Calculated properties

## monoclinic (P21/c) HfO2 with Li on 6.25% of the cation sites and compensating vacancies on 4.69% of the O sites, stress-free, one quasi-random Hf30Li2O61 cell
r2SCAN+rVV10 results
remark: not checked against measurements
calculated band gap (counting any defect levels): 4.13 eV

## a free-standing (-111) film of 6 cation layers cut from monoclinic (P21/c) Hf0.5Zr0.5O2, Hf and Zr in alternate planes, bare, doped with 1 Ce for Hf per 44 Å² cell, dopants in the middle layers
r2SCAN+rVV10 results
remark: not checked against measurements
average change in bond vectors upon doping, cation layer 1 counted inward from the surface, mean over both sides: 0.01 Å
average change in bond vectors upon doping, cation layer 2 counted inward from the surface, mean over both sides: 0.02 Å
average change in bond vectors upon doping, cation layer 3 counted inward from the surface, mean over both sides: 0.07 Å

## Ge-H bond cleavage of cluster GeH(SiH3)2-H (SiGe model) by OH⁻(aq) with N(CH3)4⁺(aq), 3 further explicit waters, etchant at 1 mol/L, its parts already together, direct path with no adduct
ωB97M-V/SMD//B3LYP-D4 results
remark: this method missed its lab check; no saddle was found, so a constrained structure stands in for it
relative Gibbs free energy of TS1 (Ge-O bond making, Ge-H bond breaking, 25 °C, separated reactants = 0): 124.4 kJ/mol

## reaction Mo(CH2CHCH2)Cp(CO)2* → Mo(CH2CHCH2)Cp(CO)* + CO* on Mo(110) precovered with 11.4 H per nm², 1.75 nm² cell
rev-vdW-DF2 results
remark: this method missed its lab check on clean surfaces' barriers; an adsorbed state may be short-lived; the barrier may be far too high, as the top wasn't joined to the reactant; no saddle, as the path falls straight to the products
barrier along the proposed path, relative to the adsorbed reactant: 0.60 eV